Simulation summary

With HSE06, we obtain for a Sc-for-Ga substitution neighboring an As-for-N substitution (Sc_Ga–As_N) in GaN (charge +2, spin 1, about Cs symmetry, nucleus: N with 4 Ga at 1.91 to 1.97 Å, 3.24 Å from the atom with the most spin, mean of 2 alike) a ¹⁴N Fermi contact hyperfine constant of 3.36 MHz, a nitrogen-14 anisotropic hyperfine parameter (A∥ − a)/2 of 2.52 MHz, a ¹⁴N quadrupole coupling constant e²qQ/h of -0.47 MHz, a η of 0.85, a Voronoi atomic spin population ρ of 0.095 electrons and a Ns↑ − Ns↓ in the atom's PAW sphere of 0.004 electrons.
Calculations on a Zn atom (bonded to 4 O at 1.87 to 2.11 Å) in a-GaZnO (Ga:Zn = 1:5) (no defects, quench #5) with r²SCAN with semicore states (remark: such values missed their lab check; a learned potential made the glass) yield a C_Q (e²qQ/h) of ⁶⁷Zn of 25.5 MHz.
With r²SCAN on r²SCAN+rVV10 geometries, we obtain for an F atom (bonded to C) of intact adsorbed CF2 on p(2×1)-O/Mo(110) (0.5 ML, threefold hollow) (coverage = 0.89/nm2) a Q_Bader of F (ground state) of -0.66 e, a Q_Bader of F (final state, incl. core-hole charge) of 0.03 e and a change in adsorbate Bader electron population from the ground state to the core-hole state (overestimates electron transfer) of 0.66.
Calculations on brittle cleavage parallel to the (111) crystallographic plane of BN (space group F-43m) (fracture surfaces ending in B and N layers respectively, originally 1.56 Å apart) with r2SCAN (remark: on a k-mesh that may miss the band edges) yield a calculated Eg (rigid opening δ = 1.05 Å) of 1.23 eV, a calculated Eg (rigid opening δ = 1.4 Å) of 0.77 eV, a calculated Eg (rigid opening δ = 1.9 Å) of 0.67 eV, a calculated Eg (rigid opening δ = 2.6 Å) of 0.00 eV and a calculated Eg (rigid opening δ = 3.6 Å) of 0.00 eV.
With r2SCAN, we obtain for Si on Zr's site next to Ta on Zr's site in monoclinic ZrO2 (space group P21/c) (charge -1) (remark: such values missed their lab check) an initial-state ΔEB(O 1s), defective minus perfect crystal, for a single atom 1.5 Å from the defect centre (lower signed value of 2 site types there) of -0.42 eV, an initial-state O 1s core-level binding energy shift relative to the pristine crystal for an atom 1.5 Å from the defect center (higher value of 2 inequivalent site types at that distance) of -0.16 eV, an initial-state O 1s BE shift vs. pristine bulk (one atom, 2.2 Å from defect center) of 0.15 eV, an initial-state O 1s BE shift vs. pristine bulk (one atom, 2.7 Å from defect center) of -0.02 eV, an initial-state O 1s BE shift vs. pristine bulk (one atom, 2.9 Å from defect center) of 0.03 eV and an initial-state O 1s BE shift vs. pristine bulk (one atom, 3.0 Å from defect center) of -0.01 eV.
Calculations on migration of the Si interstitial in theta-Al2O3 (path: the lowest for long-range travel along one line, charge 0) with PBEsol (remark: not checked against measurements) yield a migration barrier Em of 0.26 eV, a pressure derivative of the migration barrier, dE_m/dP of -1.4 Å^3, a dE_m/dε for in-plane biaxial strain, (001) plane (ε > 0 in tension) of 21 meV/% and a strain sensitivity of the diffusion (migration) barrier, ∂Em/∂ε, uniaxial stress along [100], tension positive of -15 meV/%.
With r²SCAN+rVV10, we obtain for the zinc-blende phase of AlN in which magnesium substitution for 6.25% of the cations is compensated by vacancies on 2.08% of the nitrogen sublattice (σ = 0, single SQS configuration, Al45Mg3N47) an average Bader charge of Al of 2.49 e, an average Bader charge of Mg of 1.66 e and an average Bader charge of N of -2.49 e.
With r2SCAN, we obtain for H at a vacancy trap on the Co sublattice of CoSi2 (space group Fm-3m) (hydrogen with 2 Si in its first coordination shell) (remark: rough, from a coarse k-mesh) a relaxation volume of -1.3 Å^3.
With PBEsol, we obtain for the band of the symmetric C-H stretch of CH2 bonded to C and Mo (one mode per cell) at the reacting site after the step O-MoCl4* + BEt3 → O-MoEtCl3* + BEt2Cl (earlier: MoCl5 binds at O-H and loses Cl as HCl) on hydroxylated α-cristobalite SiO2(101) (single silanols, 4.9 OH/nm²) (cell covering 1.6 square nanometres) (remark: such values missed their lab check in r2SCAN+rVV10; the product may have lower forms) a harmonic frequency ω of 3010 cm^-1.
Calculations on a Tc-for-Si substitution (Tc_Si) in beta-Si3N4 (space group P63/m) (total spin moment of 2 μB in the -3 charge state and 3 μB in the -4 charge state, with a metastable structure in the -3 charge state) with HISS (remark: one charge is never the lowest (negative U); an unsure charge correction; such values missed their lab check) yield a relaxation energy in charge state -3, from the equilibrium geometry of charge state -4 of 1.42 eV and a relaxation energy in charge state -4, from the equilibrium geometry of charge state -3 of 1.40 eV.
With LAK on r²SCAN geometries, we obtain for a Zn atom (bonded to 4 O; 3.94 Å from the defect) at an O vacancy (charge 0; the missing O was bonded to 2 In and 1 Ga; nearest metals Ga at 1.5 Å, In at 1.7 Å, In at 2.2 Å, Ga at 3.3 Å and Ga at 3.5 Å) in a-InGaZnO (In:Ga:Zn = 1:1:2) (remark: such values missed their lab check; a learned potential made the glass) a C_Q (e²qQ/h) of ⁶⁷Zn of 19.7 MHz.
With DD-r²SCAN, we obtain for a Tc-for-Ti substitution (Tc_Ti) in rutile TiO2 (space group P42/mnm) (net spin moment: 2 μB for charge -1, 3 μB for charge -2) (remark: depends on the cell's size; the host also self-traps holes; such values missed their lab check) a vertical transition energy for radiative hole capture, initial charge state -2 of 2.28 eV.
With PBE0-D3(BJ)//ωB97X-D3(BJ), we obtain for the gas-phase dissociative ionization e⁻ + Hf(allyl)(NMe2)3 → Hf(allyl)(NMe2)2⁺ + NMe2 + 2 e⁻ (remark: not checked against measurements) a thermodynamic energy threshold E_thr at 0 K of 8.76 eV.
Calculations on the gas-phase formation of Ta(NH2)2Br3 and HBr from Ta(NH2)Br4 and NH3 by protonolysis with CCSD(T)//ωB97X-D3(BJ) (remark: the same calculation in ωB97M-V missed its lab check on transition metals' reaction enthalpies) yield a ΔrH(298 K) of 39.0 kJ/mol.
With B3LYP-D4/C-PCM, we obtain for aqueous-phase SiF3-SbH2 (before the bond indicated by the dash is attacked) a Si-Sb bond distance (bond to the leaving group) of 2.571 angstrom.
With r²SCAN on HSE06 geometries, we obtain for an Y-for-Ge substitution neighboring a N-for-O substitution (Y_Ge–N_O) in α-quartz GeO2 (space group P3121) (charge 0, spin 1, about C1 symmetry, nucleus: O with 2 Ge at 1.74 Å, 3.03 Å from the atom with the most spin) (remark: in a test radical the isotropic part was over 25% off the all-electron value) a ¹⁷O Fermi contact term of -4.97 MHz and an anisotropic ¹⁷O hyperfine coupling constant b (A∥ = a + 2b) of -1.23 MHz.